Simulation summary

HISS gives an O vacancy holding one H in amorphous Ga-Zn oxide (Ga:Zn = 5:1) (remark: a learned potential made the glass; not checked against measurements; leaves out levels buried in the valence band) a σ of the occupied KS defect level over sites, charge -1 of 0.35 eV. r²SCAN predicts that hydrogen interstitial (H_i) in amorphous In-Ga oxide with In:Ga = 1:2 (remark: a learned potential made the glass; not checked against measurements; leaves out levels buried in the valence band; some of its traps are shallow in r2SCAN, and may ionise in a larger cell) has a standard deviation over sites of the filled Kohn-Sham defect level (charge -1, as a hydroxyl beside two trapped electrons) of 0.33 eV. HSE06 (relaxed in HSE06) predicts that oxygen vacancy (V_O) in amorphous indium gallium zinc oxide with In:Ga:Zn = 5:1:6 (remark: a learned potential made the glass; probably too shallow; leaves out levels buried in the valence band; some of its traps are shallow in r2SCAN, and may ionise in a larger cell) has a σ of the occupied KS defect level over sites, charge 0 of 0.31 eV. DD-PBE0 gives interstitial H in a non-crystalline In-Ga-Zn mixed oxide (In:Ga:Zn = 10:1:1 by moles of metal) (remark: a learned potential made the glass; not checked against measurements; leaves out levels buried in the valence band; some of its traps are shallow in r2SCAN, and may ionise in a larger cell) a standard deviation over sites of the filled Kohn-Sham defect level (charge -1, as a hydroxyl beside two trapped electrons) of 0.40 eV. r²SCAN gives interstitial H in a non-crystalline In-Ga-Zn mixed oxide (In:Ga:Zn = 5:1:3 by moles of metal) (remark: a learned potential made the glass; not checked against measurements; leaves out levels buried in the valence band; some of its traps are shallow in r2SCAN, and may ionise in a larger cell) a standard deviation over sites of the filled Kohn-Sham defect level (charge -1, as a hydroxyl beside two trapped electrons) of 0.25 eV. r²SCAN predicts that H at an interstitial site in amorphous InGaZnO₄ formed by cooling at 3 K/ps (remark: a learned potential made the glass; not checked against measurements; leaves out levels buried in the valence band; some of its traps are shallow in r2SCAN, and may ionise in a larger cell) has a standard deviation over sites of the filled Kohn-Sham defect level (charge -1, as a hydroxyl beside two trapped electrons) of 0.36 eV. HSE06 gives an O vacancy filled by one H in amorphous In-Ga-Zn oxide, In:Ga:Zn atomic ratio 2:1:2 (remark: a learned potential made the glass; not checked against measurements; leaves out levels buried in the valence band; some of its traps are shallow in r2SCAN, and may ionise in a larger cell) a σ of the occupied KS defect level over sites, charge -1 of 0.31 eV. HSE06 predicts that oxygen vacancy (V_O) in amorphous indium gallium zinc oxide with In:Ga:Zn = 3:2:1 (remark: a learned potential made the glass; probably too shallow; leaves out levels buried in the valence band; some of its traps are shallow in r2SCAN, and may ionise in a larger cell) has a σ of the occupied KS defect level over sites, charge 0 of 0.39 eV. r²SCAN predicts that an O vacancy filled by one H in amorphous In-Ga-Zn oxide, In:Ga:Zn atomic ratio 1:3:6 (remark: a learned potential made the glass; not checked against measurements; leaves out levels buried in the valence band; some of its traps are shallow in r2SCAN, and may ionise in a larger cell) has a σ of the occupied KS defect level over sites, charge -1 of 0.36 eV. HSE06 (relaxed in HSE06) predicts that V_O in a-In-Zn-O (In:Zn = 1:2) (remark: a learned potential made the glass; probably too shallow; leaves out levels buried in the valence band; some of its traps are shallow in r2SCAN, and may ionise in a larger cell) has a σ of the occupied KS defect level over sites, charge 0 of 0.30 eV. DD-PBE0 predicts that a V_O filled by one H in amorphous Ga-Zn-O, Ga:Zn = 1:2 (remark: a learned potential made the glass; not checked against measurements; leaves out levels buried in the valence band; some of its traps are shallow in r2SCAN, and may ionise in a larger cell) has a σ of the occupied KS defect level over sites, charge -1 of 0.43 eV. HSE06 gives hydrogen interstitial (H_i) in amorphous In-Zn oxide with In:Zn = 1:1 (remark: a learned potential made the glass; not checked against measurements; leaves out levels buried in the valence band; some of its traps are shallow in r2SCAN, and may ionise in a larger cell) a standard deviation over sites of the filled Kohn-Sham defect level (charge -1, as a hydroxyl beside two trapped electrons) of 0.38 eV.